Simulation summary

crystal, symmetry, system, functional, remark, result, lab value
PtMoS4, C2/m, -, rev-vdW-DF2, -, lowest optical phonon at the zone centre (negative if imaginary) -79.21 cm⁻¹, -
C4H5BrN2O, "P-1, no. 2", at p = 3 GPa, LDA, -, calculated band gap 3.33 eV, -
C5F2BrI2N, "P21/c, no. 14", -, HSE06+D3(BJ), -, formation energy -0.28 eV per atom, -
HgBr2, "Cmc21, no. 36", -, GW (G₀W₀@PBE), -, calculated band gap 3.79 eV, band gap 3.5 eV
Fe3Ir3Co8, Cmmm, -, MACE-MPA-0 (machine-learned potential), -, volume 12.1 Å³ per atom, -
MgCd4S3Se2, R3m, -, PBEsol, -, hole mass (harmonic mean over directions) 0.351 m_e, -
Sb2O2Te, I4/mmm, -, SCAN+rVV10, -, density of states within about 0.2 eV of the Fermi level 0.088 states/eV per atom, -
Ca2TiO3F2, "P4/nmm, no. 129", constrained to the Sr2TiO3F2 lattice, PBEsol, -, electron effective mass 0.85 electron masses, -
ZnSnN2, R3m, -, r2SCAN, -, calculated band gap 0.00 eV, -
C6H12Se2, P-1, at 1.5 GPa, LDA, -, calculated band gap 1.63 eV, -
HfTi2Zn3, P4/mmm, -, HSE06, -, elastic constant C44 100.4 GPa; Poisson's ratio (Hill average) 0.293, -
PbSnTe2, P-1, P-1 order, PBEsol, -, volume 32.0 Å³ per atom, -
YLu2Au3, "P4/mmm, no. 123", -, LAK, -, density of states within about 0.2 eV of the Fermi level 0.477 states/eV per atom, -
ordered BaPdSe0.5S1.5, "P-1, no. 2", -, HLE16, -, electron effective mass 0.76 electron masses, -
HfCdGa2, "P4/mmm, no. 123", -, HSEsol, -, density of states within about 0.2 eV of the Fermi level 0.268 states/eV per atom; mean Fermi velocity 9.151 10⁵ m/s, -
Hf4C3S, "Cmmm, no. 65", -, HSE06, doubtful: it includes the strain energy of another functional's geometry, formation energy -1.18 eV per atom, -
Pt7LiCu4, "Pmm2, no. 25", -, PBEsol, -, formation energy -0.18 eV per atom, -
Mg2Sc6O, "Fm-3m, no. 225", under biaxial strain of -3.6% in the (001) plane, MACE-MPA-0 (machine-learned potential), -, volume 20.5 Å³ per atom, -
CeYAg4In2, "P4/mmm, no. 123", -, SOGGA11, -, spin polarisation near the Fermi level 63.00 %, -
Sr2RuAlS6, "Fm-3m, no. 225", -, MS2, -, density of states within about 0.2 eV of the Fermi level 0.963 states/eV per atom, -
Mn3P, "I-4, no. 82", "+1.6% [001] uniaxial strain, lateral dimensions fixed", HSE06, -, density of states within about 0.4 eV of the Fermi level 0.336 states/eV per atom; spin polarisation near the Fermi level -6.15 %; largest spin moment on one atom 3.313 μB, -
W3MoSi2, Fmm2, "+2% uniaxial strain along [100], other dimensions held", BEEF-vdW, -, "density of states within about 0.2 eV of the Fermi level 0.660 states/eV per atom; energy relative to the unstrained cell 7.130 meV/atom; uniaxial stress, positive in tension 7.691 GPa", -
Ti3Fe4Sn, "P4/mmm, no. 123", -, PBEsol, -, reflectance at 589 nm 58.46 %; refractive index at 193 nm 1.259, -
PN2F5, "Immm, no. 71", -, PET-MAD-S 1.6+D3(BJ) (machine-learned potential), -, formation energy -2.03 eV per atom, -
PuGe, "Pnma, no. 62", -, r2SCAN, -, density of states within about 0.2 eV of the Fermi level 1.238 states/eV per atom; spin polarisation near the Fermi level 78.69 %; largest spin moment on one atom 5.461 μB, -
TiNbCo2Si4, "P-4m2, no. 115", -, RPA@r²SCAN, -, formation energy -0.29 eV per atom, -
CaLa2O4, "Fd-3m, no. 227", constrained to the CaY2O4 lattice, CAM-B3LYP, -, calculated smallest direct gap 8.418 eV; shear modulus (Hill average) 19.25 GPa; Young's modulus (Hill average) 55.85 GPa; elastic constant C11 200.6 GPa; elastic constant C12 181.4 GPa; elastic constant C44 30.52 GPa, -
Co5PtCu, "I4mm, no. 107", -, EAM (force field), -, volume 11.7 Å³ per atom, -
VWMoMn, "P42/mmc, no. 131", -, SevenNet-l3i5 (machine-learned potential), -, formation energy 0.04 eV per atom, -
SrAg2Te2, "I4/mmm, no. 139", -, PBEsol, doubtful, static dielectric constant 25.4, -
CuAs2O6, "P-1, no. 2", constrained to the CuV2O6 lattice, PBEsol, -, largest spin moment on one atom 0.603 μB, -
ordered In0.5Ga0.5Al2NP2, "Cm, no. 8", -, PBEsol, -, volume 17.4 Å³ per atom, -